DFT results

1. TaTiNb4Si4 in P4/m, -0.5% biaxial strain in the (001) plane: HSE03 DOS near E_F (about ±0.2 eV) 0.431 states/eV per atom, strain-induced change in total energy 0.949 meV per atom, mean in-plane stress σ_∥ (positive = tensile) -2.140 GPa